## VTlF2 (space group R-3m)
r2SCAN meta-GGA results
lattice parameter a: 3.283 angstrom
cell length c: 25.03 angstrom
theoretical density: 6.255 g/cm³
average nearest-neighbour interatomic distance: 2.392 angstrom
min. internuclear distance: 2.100 angstrom

## Hg6SeSTe4 (space group No. 8)
CAM-B3LYP results
remark: doubtful: it includes the strain energy of another functional's geometry
ΔH_mix relative to Hg3SeTe2 (Cm) and Hg3STe2 (Cm): 0.580 meV/atom

## ordered Ga0.25Al0.75As0.625Sb0.375 (space group No. 8), neutral antimony vacancy (V_Sb) (site 2 of 3), supercell size: 48 atoms
DFT-LDA results
remark: doubtful
net spin magnetisation per cell: 0.100 μ_B
maximum site-projected spin moment: 0.013 μ_B

## SrPo (space group Fm-3m), (001) surface, 13.5 Å film
DFT (PBEsol) results
E_vac − E_CBM: 2.82 eV

## BeZn3Te4 (space group No. 215)
DD-RSH-CAM results
calculated bandgap: 2.99 eV

## TlNi3O6 (space group No. 12), (010)-oriented surface, thickness t = 12.7 Å
r2SCAN+rVV10 results
net magnetic moment μ: 0.10 μ_B/atom

## SrPdZnGe2 (space group I-4m2), Pt substituting for Pd, 1 in 5
r2SCAN+rVV10 results
electronic DOS in a window of about ±0.4 eV centered on the Fermi energy: 0.314 states/eV per atom

## AlB2-type USi2, (11-20)-oriented surface, thickness t = 4.0 Å
DFT-LDA results
calculated bandgap: 0.00 eV

## wurtzite GaAs
DFT-LDA results
calculated largest Eg near the Fermi energy: 0.313 eV
calculated energy gap between occupied and unoccupied states: 0.313 eV
observed: GaAs (phase not stated): band gap = 1.43 eV (low-temperature grown)

## BaPt4Si4 (space group I4/m), Cs substituting for Ba, 1 in 4
PET-MAD-S 1.6 (machine-learned potential) results
substitutional energy: 2.30 eV

## Cs2AsF5 (space group I4mm), (100) surface, 13.2 Å film
DFT (PBEsol) results
E_vac − E_CBM: 1.65 eV

## LiCd2AlSe4 (space group I-4), Ni substituting for Al, 1 in 5
HSE06 hybrid DFT results
remark: doubtful
calculated largest Eg near the Fermi energy: 1.436 eV